Computed values

We ran DFT (r2SCAN) on a Zn atom (bonded to 5 O; to 4 O without the defect; 3.11 Å from the defect) at an O vacancy (charge +2; the missing O was bonded to 1 In, 2 Ga and 1 Zn; nearest metals Ga at 2.1 Å, Ga at 2.2 Å, In at 2.7 Å, Ga at 3.0 Å and Zn at 3.1 Å) in amorphous In-Ga-Zn oxide (In:Ga:Zn = 2:1:1) (remark: such values missed their lab check; a learned potential made the glass; includes a lasting rearrangement of the glass) and found that its C_Q (e²qQ/h) of ⁶⁷Zn is -37.0 MHz and its EFG asymmetry parameter η is 0.55.

When a Zn atom (bonded to 4 O; 3.97 Å from the defect) at interstitial H (charge -1; as H on metal; nearest metals Zn at 1.5 Å, In at 2.0 Å, In at 3.3 Å, Zn at 3.6 Å and In at 3.7 Å) in amorphous InGaZnO_x (In/Ga/Zn molar ratio 1/1/2) is calculated with HSE06 on r2SCAN geometries (remark: such values missed their lab check; a learned potential made the glass; usually not the lowest form at this charge; includes a lasting rearrangement of the glass), the C_Q (e²qQ/h) of ⁶⁷Zn is -24.9 MHz.

We ran DFT (r2SCAN) on a Zn atom (bonded to 4 O at 1.93 to 2.08 Å) in amorphous InGaZnO4 of low density (5.24 g/cm³) (defect-free, quenched sample 5) (remark: such values missed their lab check; a learned potential made the glass) and found that its C_Q (e²qQ/h) of ⁶⁷Zn is 20.4 MHz and its EFG asymmetry parameter η is 0.24.

We ran DFT (r2SCAN) on a Zn atom (bonded to 4 O at 1.92 to 2.03 Å) in amorphous InGaZnO_x (In/Ga/Zn molar ratio 3/1/2) (defect-free, quenched sample 7) (remark: such values missed their lab check; a learned potential made the glass) and found that its C_Q (e²qQ/h) of ⁶⁷Zn is 18.1 MHz and its EFG asymmetry parameter η is 0.74.

When a Zn atom (bonded to 4 O at 1.89 to 2.01 Å) in a-GaZnO (Ga:Zn = 1:5) (defect-free, quenched sample 1) is calculated with HSE06 on r2SCAN geometries (remark: such values missed their lab check; a learned potential made the glass), the C_Q (e²qQ/h) of ⁶⁷Zn is -16.9 MHz.

We ran HSE06 on r2SCAN geometries on a Zn atom (bonded to 4 O; 3.52 Å from the defect) at an O vacancy holding one H (charge +1; as H on metal; the missing O was bonded to 4 Zn; nearest metals Zn at 1.8 Å, Zn at 1.8 Å, Zn at 2.4 Å, Zn at 2.9 Å and Zn at 3.1 Å) in a-InZnO (In:Zn = 1:5) (remark: such values missed their lab check; a learned potential made the glass) and found that its C_Q (e²qQ/h) of ⁶⁷Zn is -14.6 MHz.

We ran DFT (r2SCAN) on a Zn atom (bonded to 4 O; 3.86 Å from the defect) at an O vacancy (charge +2; the missing O was bonded to 1 Ga and 2 Zn; nearest metals Ga at 1.8 Å, Zn at 2.1 Å, Zn at 2.2 Å, Ga at 3.2 Å and Zn at 3.5 Å) in a-GaZnO (Ga:Zn = 1:1) (remark: such values missed their lab check; a learned potential made the glass) and found that its C_Q (e²qQ/h) of ⁶⁷Zn is 28.1 MHz and its EFG asymmetry parameter η is 0.30.

When a Zn atom (bonded to 4 O at 1.88 to 2.19 Å) in amorphous InGaZnO_x (In/Ga/Zn molar ratio 1/1/4) (defect-free, quenched sample 4) is calculated with r2SCAN with semicore states (remark: such values missed their lab check; a learned potential made the glass), the C_Q (e²qQ/h) of ⁶⁷Zn is -33.1 MHz.

We ran DFT (r2SCAN) on a Zn atom (bonded to 4 O; 3.80 Å from the defect) at interstitial H (charge -1; as H on metal; nearest metals Ga at 1.6 Å, Zn at 2.0 Å, Zn at 2.1 Å, Zn at 3.2 Å and Zn at 3.3 Å) in amorphous InGaZnO_x (In/Ga/Zn molar ratio 1/3/6) (remark: such values missed their lab check; a learned potential made the glass; usually not the lowest form at this charge) and found that its C_Q (e²qQ/h) of ⁶⁷Zn is 16.5 MHz and its EFG asymmetry parameter η is 0.40.

We ran HSE06 on r2SCAN geometries on a Zn atom (with a share of the trapped electrons; neighbours O at 1.96, 2.02 and 2.09 Å; nearest metal Zn at 2.55 Å; 1.59 Å from the defect) at an O vacancy (charge 0; the missing O was bonded to 1 Ga and 3 Zn; nearest metals Zn at 1.5 Å, Zn at 1.6 Å, Zn at 1.6 Å, Ga at 2.7 Å and In at 3.5 Å) in amorphous InGaZnO_x (In/Ga/Zn molar ratio 1/2/1) (remark: such values missed their lab check; a learned potential made the glass) and found that its C_Q (e²qQ/h) of ⁶⁷Zn is 20.3 MHz and its EFG asymmetry parameter η is 0.36.

When a Zn atom (bonded to 4 O; 2.50 Å from the defect) at interstitial H (charge +1; as a hydroxyl; nearest metals Zn at 2.5 Å, Zn at 2.5 Å, In at 2.7 Å, In at 2.9 Å and Zn at 3.1 Å) in a-InZnO (In:Zn = 1:2) is calculated with LAK on r2SCAN geometries (remark: such values missed their lab check; a learned potential made the glass; includes a lasting rearrangement of the glass), the C_Q (e²qQ/h) of ⁶⁷Zn is -28.5 MHz.

When a Zn atom (bonded to 4 O at 1.90 to 2.17 Å) in amorphous InGaZnO_x (In/Ga/Zn molar ratio 1/3/2) (defect-free, quenched sample 3) is calculated with DFT (r2SCAN) (remark: such values missed their lab check; a learned potential made the glass; the sign means little, as η is near 1), the C_Q (e²qQ/h) of ⁶⁷Zn is 23.4 MHz and the EFG asymmetry parameter η is 1.

When a Zn atom (bonded to 5 O; to 4 O without the defect; 3.07 Å from the defect) at an O vacancy holding one H (charge -1; as H on metal; the missing O was bonded to 3 In and 1 Ga; nearest metals In at 1.6 Å, In at 1.7 Å, In at 2.5 Å, In at 3.3 Å and In at 3.4 Å) in amorphous InGaZnO_x (In/Ga/Zn molar ratio 4/1/1) is calculated with LAK on r2SCAN geometries (remark: such values missed their lab check; a learned potential made the glass; it may ionize in a larger cell; metals trap two of the electrons, and in HSE06 such forms are almost never as stable as charge +1), the C_Q (e²qQ/h) of ⁶⁷Zn is -26.8 MHz.

When a Zn atom (bonded to 4 O at 1.91 to 2.15 Å) in a-InZnO (In:Zn = 2:1) (defect-free, quenched sample 1) is calculated with LAK on r2SCAN geometries (remark: such values missed their lab check; a learned potential made the glass), the C_Q (e²qQ/h) of ⁶⁷Zn is 25.8 MHz.

We ran DFT (r2SCAN) on a Zn atom (bonded to 4 O; 3.00 Å from the defect) at an O vacancy (charge 0; the missing O was bonded to 3 In; nearest metals In at 1.8 Å, In at 1.9 Å, In at 2.7 Å, Zn at 3.0 Å and Zn at 3.3 Å) in amorphous In-Zn oxide (In:Zn = 1:1) (remark: such values missed their lab check; a learned potential made the glass) and found that its C_Q (e²qQ/h) of ⁶⁷Zn is 23.9 MHz and its EFG asymmetry parameter η is 0.42.

We ran HSE06 on r2SCAN geometries on a Zn atom (bonded to 4 O; 3.12 Å from the defect) at interstitial H (charge -1; as H on metal; nearest metals In at 1.8 Å, Zn at 1.8 Å, In at 3.0 Å, Zn at 3.1 Å and Zn at 3.2 Å) in amorphous InGaZnO_x (In/Ga/Zn molar ratio 2/1/2) (remark: such values missed their lab check; a learned potential made the glass; usually not the lowest form at this charge) and found that its C_Q (e²qQ/h) of ⁶⁷Zn is 25.8 MHz.

When a Zn atom (neighbours O at 1.92, 1.98, 2.01 and 2.49 Å; H at 1.68 Å; nearest metal Ga at 2.87 Å; 1.68 Å from the defect) at interstitial H (charge -1; as H on metal; nearest metals Zn at 1.7 Å, Ga at 1.7 Å, Ga at 3.1 Å, Ga at 3.4 Å and Zn at 3.5 Å) in amorphous InGaZnO_x (In/Ga/Zn molar ratio 2/2/1) is calculated with HSE06 on r2SCAN geometries (remark: such values missed their lab check; a learned potential made the glass; usually not the lowest form at this charge), the C_Q (e²qQ/h) of ⁶⁷Zn is -11.1 MHz and the EFG asymmetry parameter η is 0.72.

When a Zn atom (bonded to 4 O; 3.93 Å from the defect) at an O vacancy (charge 0; the missing O was bonded to 1 In, 1 Ga and 2 Zn; nearest metals Ga at 1.5 Å, In at 2.0 Å, Zn at 2.1 Å, Zn at 2.8 Å and Zn at 2.9 Å) in amorphous In-Ga-Zn oxide (In:Ga:Zn = 5:1:6) is calculated with LAK on r2SCAN geometries (remark: such values missed their lab check; a learned potential made the glass), the C_Q (e²qQ/h) of ⁶⁷Zn is 22.9 MHz.

When a Zn atom (bonded to 5 O at 1.99 to 2.09 Å) in amorphous InGaZnO_x (In/Ga/Zn molar ratio 10/1/1) (defect-free, quenched sample 4) is calculated with DFT (r2SCAN) (remark: such values missed their lab check; a learned potential made the glass), the C_Q (e²qQ/h) of ⁶⁷Zn is 20.4 MHz and the EFG asymmetry parameter η is 0.61.